DFT results

When LuSbO$_{4}$ [P2/c] is calculated with HSE06 hybrid DFT, the calculated band gap is 4.37 eV.